Calculated properties

LAK on r2SCAN geometries gives a Zn atom (bonded to 6 O; to 5 O without the defect; 3.52 Å from the defect) at interstitial H (charge -1; as a hydroxyl; nearest metals Ga at 2.3 Å, Ga at 2.6 Å, Ga at 2.7 Å, Zn at 3.0 Å and Ga at 3.2 Å) in a-GaZnO (Ga:Zn = 5:1) (remark: such values missed their lab check; a learned potential made the glass; metals trap two of the electrons; includes a lasting rearrangement of the glass) a ⁶⁷Zn quadrupole coupling C_Q (eQV_zz/h) of -32.6 MHz.
PBEsol ΔSCF on r2SCAN+rVV10 geometries gives an Ir atom (bonded to 5 C, and to O and 3 Ir of the surface) of intact adsorbed (1,3-cyclohexadiene)(methylcyclopentadienyl)iridium on 0.25 ML O(fcc)/Ir(111)-(2×2) (0.98 nm⁻² coverage) (remark: its lab check passed, but had no case like this; partly dissociated, with a bond stretched by over 18%; a bond of the surface opens; less sure for a transition metal in a compound) an Ir 4f7/2 binding energy (referenced to the Fermi level, calibrated to one measured line) of 61.07 eV and a ΔBE(Ir 4f7/2) vs. the substrate peak of 0.26 eV.
HISS gives near-interface oxygen vacancy in a-HfO2/a-Al2O3 (in the amorphous Al2O3, 0.1 Å away from interface 1) (remark: one site in one model; the glass itself may hold the carrier; the same calculation in HSE06 missed its lab check) an Et − Ev (-1/-2), a-HfO2 of 6.28 eV.
PW6B95-D3(BJ)//ωB97X-D3(BJ) predicts that the reactant complex of the gas-phase ligand exchange ZrH3Cl + AlH3 → ZrH4 + AlH2Cl (singlet) (remark: not checked against measurements) has an enthalpy change from the free reactants at 298 K of -201.1 kJ mol⁻¹.
rev-vdW-DF2 predicts that the Zn-precovered Rh(111) slab (15.9 Zn atoms/nm²) with adsorbed Rh(acac)3 (1.57 nm² cell, acac: acetylacetonate) has a net Bader charge of the adsorbate of -0.08 e, an adsorption-induced work function change of -0.30 eV and a highest-frequency harmonic mode of the adsorbate of 3111 cm^-1.
LAK on r2SCAN geometries gives Mg-doped 3C-SiC (F-43m) with 6.25% of the Si sites substituted (3.0×10²¹ cm⁻³) (without spin-orbit coupling, periodic arrangement of neutral dopant atoms, undoped bulk r2SCAN cell dimensions) (remark: not checked against measurements; its carriers are neither clearly free nor bound) a magnetic moment per impurity atom of 2 μB, a local spin moment m_Mg of 0.06 μB and a magnetic moment on the nearest neighbors of Mg of 0.75 μB.
hybrid DFT (HSE06) predicts that an O atom (bonded to 2 Al at 1.79 to 1.80 Å and 1 Zn at 1.92 Å; bonded to the added Zn; 2.4 Å into the amorphous Al2O3 from the interface) at Zn on Al's site (charge -1; 2.1 Å into the amorphous Al2O3 from the interface) in a stack of a-Al2O3-coated a-InGaZn4O7 (remark: one small model of the interface) has an IAO atomic charge of oxygen in the electronic ground state of -1.02 e.
one-shot HSE06 on r2SCAN+rVV10 orbitals and geometries predicts that a freestanding (001)-oriented monoclinic ZrO2 (P21/c) thin film with a thickness of 6 cation layers (2×1, bare, 2 Lu for Zr and 1 O vacancy per cell (54 Å²), dopants in the cation layer just beneath the outermost one) (remark: the same calculation in r2SCAN+rVV10 missed its lab check; includes a move of the O vacancy to the surface; the doped film is only metastable with the dopants in the middle) has a segregation energy of Lu from the film's middle, negative if favorable of -0.506 eV per Lu.
PBEsol on rescaled r2SCAN geometries gives a free-standing 1.07 nm thick (100) film of Cu (space group Fm-3m) (6 atomic layers, with 7.8 Cl atoms/nm² adsorbed in an ordered layer on the top face, 300 K, current along [001]) (remark: not checked against measurements) a width-normalized ballistic conductance at ΔEF = -0.2 eV of 10.6 G₀/nm, a width-normalized ballistic conductance at ΔEF = -0.1 eV of 10.0 G₀/nm, a width-normalized ballistic conductance at ΔEF = +0.1 eV of 9.87 G₀/nm and a width-normalized ballistic conductance at ΔEF = +0.2 eV of 11.8 G₀/nm.
rev-vdW-DF2 predicts that the transition state for diffusion of P into the Si-terminated NbSi2(10-12) surface (1.0 P atoms/nm², between its most stable site up to 2.15 Å deep and that 2.15 to 4.3 Å deep) (remark: the saddle leads to a state with a displaced host atom) has a maximum relaxation distance of any host atom of 2.96 Å and a deformation energy E_def of the host lattice of 4.37 eV.
r2SCAN+rVV10 on rescaled rev-vdW-DF2 geometries gives atomic B on the Nb(110) surface (1.6 B atoms/nm², most stable site) (remark: the same calculation in rev-vdW-DF2 missed its lab check on pure metals) a reaction energy ΔE of BH3(g) → B(ads) + 3/2 H2(g) (ΔE < 0 exothermic) of -0.94 eV.
hybrid DFT (HSE06) predicts that Ge on Y's site next to a vacancy of O in cubic Y2O3 (space group Ia-3) (charge -2, spin 1/2, on the Y site with 6 O at a mean 2.28 Å, about C1 symmetry, nucleus: Y with 5 O at 2.20 to 2.36 Å and 1 Ge at 2.94 Å, 2.94 Å from the atom with the most spin) (remark: the isotropic part lacks core polarization) has a smallest-magnitude principal value of the ⁸⁹Y hyperfine tensor of -42.8 MHz, an intermediate-magnitude principal value of the ⁸⁹Y hyperfine tensor of -43.1 MHz and a largest-magnitude principal value of the ⁸⁹Y hyperfine tensor of -53.4 MHz.
r2SCAN with half a core hole gives an O atom (neighbours Ga at 1.82 Å (which has 5 O), Ga at 1.91 Å (6 O), In at 2.15 Å (6 O)) in a-InGaO (In:Ga = 2:1) (quenched, defect-free, sample ID 3, 1 eV broadening applied, energy calibrant: measured ZnO peak) (remark: not checked against measurements; a learned potential made the glass) an O K-edge XANES peak height (absolute cross section, peak 1 of 2) of 0.95 Mb and an O K-edge absorption cross section at the 2nd of 2 peaks of 1.11 Mb.
r2SCAN on HSE06 geometries predicts that a complex of a substitutional W impurity at the Hf site and a vacant Zr site (W_Hf–Va_Zr) in ordered Hf0.5Zr0.5O2 (space group Pc) (polar orthorhombic phase, Hf and Zr in alternate (001) planes, charge -1, spin 1/2, about C1 symmetry, nucleus: O with 1 Hf at 2.12 Å, 1 Zr at 2.13 Å and 1 O at 2.22 Å, with the most spin) (remark: this charge is never the stable one) has an e²qQ/h for ¹⁷O of -12.8 MHz and a net unpaired spin inside the atomic Voronoi polyhedron of 0.778 electrons.
rev-vdW-DF2 gives an ordered monolayer of the alkyne C20H38 (R-C≡CH → RCC* + ½ H2, R = octadecyl) on uncoated TiN(100) substrate (3.2 molecules/nm², 2 per cell) (remark: this kind of calculation missed its lab check; such changes were mostly too negative) a work function shift relative to the uncoated surface of 0.73 eV.
LAK on r2SCAN geometries gives a Ga atom (bonded to 4 O; 2.98 Å from the defect) at an O vacancy holding one H (charge -1; as H on metal; the missing O was bonded to 2 Ga and 1 Zn; nearest metals Ga at 1.3 Å, Ga at 1.7 Å, Zn at 2.1 Å, Ga at 3.0 Å and Ga at 3.5 Å) in amorphous indium gallium zinc oxide with an atomic ratio of In:Ga:Zn = 1:4:1 (remark: such values missed their lab check; a learned potential made the glass; metals trap two of the electrons, and in HSE06 such forms are almost never as stable as charge +1) a nuclear quadrupole coupling constant C_Q of ⁷¹Ga of -17.1 MHz.
DD-r2SCAN gives Sn on Hf's site next to Sn on Hf's site in monoclinic HfO2 (space group P21/c) (in its lowest form at each charge) (remark: not checked against measurements) a defect relaxation volume in charge state -2 at EF = E_VBM of 18.8 Å³, a relaxation volume of the defect with charge -2, electron chemical potential at the CBM of 16.3 Å³, a rate of change of the formation energy with equibiaxial tensile strain in (001), charge -2, Fermi level at the top of the valence band of -248 meV/% and a formation energy strain slope, uniaxial tension ∥ [100], q = -2, EF − E_VBM = 0 of -202 meV/%.
HSE06+D3(BJ)//r2SCAN+rVV10 predicts that Nb_4 on α-Al2O3(0001) with 15.3 μ-OH per nm² (hydroxylated surface) (no reaction with the surface) (remark: the same calculation in r2SCAN+rVV10 missed its lab check; may include a change of the surface itself; rests on an intact structure that is metastable against reacting with the surface) has an E_upright/heaped − E_flat of 0.03 eV.
HSE06 on r2SCAN+rVV10 geometries gives ZrO2:(Ge,Sn) in the polar Pca2₁ phase, on 3.12% and 3.12% of cation sites respectively (stress-free, single Zr30GeSnO64 special quasirandom structure, collective polarization reversal through the nonpolar tetragonal intermediate) (remark: not checked against measurements) a polarization reversal barrier of 23.3 meV per formula unit.
transition-state theory on HSE06-D3(BJ)//r2SCAN+rVV10 predicts that the etch step (*O)3SiF + HF(g) + H2O(g) → (*O)2SiF2 + *OH + H2O(g) (HF breaking the Si-O back bond, with H2O as the proton's relay) on amorphous SiO2 surface with 4.1 fluorine atoms per square nanometer (attack on the 1.64 Å bond of the Si with pre-reaction bonds to F (1.56 Å) and O (1.61, 1.62, 1.64 Å), in a cell of 1.45 nm²) (remark: r2SCAN+rVV10 missed its lab check on barriers; one patch of a glass that a learned potential made; one site of one small amorphous model; the surface is metastable, as it has a lower form) has a log₁₀ of the surface reaction rate constant k (s⁻¹) from the adsorbed state at 25 °C of -3.6, a log₁₀ of the surface reaction rate constant k (s⁻¹) from the adsorbed state at 250 °C of 2.8 and a log₁₀ of the surface reaction rate constant k (s⁻¹) from the adsorbed state at 600 °C of 6.1.
B3LYP-D4/C-PCM predicts that the first intermediate in the aqueous cleavage of the Sc-O bond of Sc(OH)2(H2O)-OSi(OH)3 (a cluster model of a silicate of Sc) by H2O2 (keeping its O-O bond) (3 further explicit waters, etchant at 1 mol/L, a path on which the metal first binds the new group; at this point: with the bond whole and a new group other than water on the metal) has an interatomic distance r(Sc-O) for the bond to the departing group of 2.039 Å.
DFT (r2SCAN) predicts that an O atom (bonded to 4 Zn; 2.84 Å from the defect) at an O vacancy holding one H (charge -1; as H on metal; the missing O was bonded to 1 In and 2 Zn; nearest metals Zn at 1.2 Å, In at 1.8 Å, Zn at 2.0 Å, Zn at 3.2 Å and Zn at 3.3 Å) in amorphous indium gallium zinc oxide with an atomic ratio of In:Ga:Zn = 2:1:3 (remark: not checked against measurements; a learned potential made the glass; it may ionize in a larger cell; metals trap two of the electrons, and in HSE06 such forms are almost never as stable as charge +1; without the cell's charged background, about 0.2 eV higher per unit of positive charge; with the core hole its sign may differ) has an O 1s BE shift (initial state only) vs. mean O BE of the defect-free film of 0.16 eV and an O 1s binding energy shift in the initial-state approximation, relative to the same atom without the defect of 0.29 eV.
optB86b-vdW gives multilayer WSe2 with 6 layers in AbA–BcB–AbA–BcB–AbA–BcB registry (stacking sequence read from the bottom up, capital letters denote anions) (remark: not checked against measurements; sensitive to the choice of valence shells) an interlayer binding energy per van der Waals gap of 24.84 meV/Å^2.
rev-vdW-DF2 predicts that an ordered monolayer of the thiol C18H38S (R-SH → RS* + H*, R = octadecyl, H* on a surface anion) on bare MgO(100) (4.55 molecules per nm², 2 per cell) (remark: this kind of calculation missed its lab check; such tilts were far too large; protons moved, so the layer isn't quite the equation's product) has a mean chain tilt from the substrate normal of 40 degrees.